formula & symmetry & case & functional & remark & result \\
\hline
Al$_3$Ag$_8$ & #12 & - & r²SCAN & - & energy of formation -0.04 eV per atom \\
Fe$_3$O$_4$ & #141 & Os$_{\mathrm{Fe}}$ (6-fold site), substitution level 1/12 & LDA & - & density of states within about 0.4 eV of the Fermi level 1.176 states/eV per atom; spin polarisation near the Fermi level -34.37 %; net spin moment of the cell 36.75 μB; largest spin moment on one atom 3.398 μB \\
Al$_8$CoSc$_2$ & #123 & Ti$_{\mathrm{Sc}}$, substitution level 1/8 & optB88-vdW & doubtful: it includes the strain energy of another functional's geometry & substitution energy 0.49 eV \\
GaIn$_3$PAs$_3$ & #8 & - & r²SCAN & - & volume 26.3 Å³ per atom \\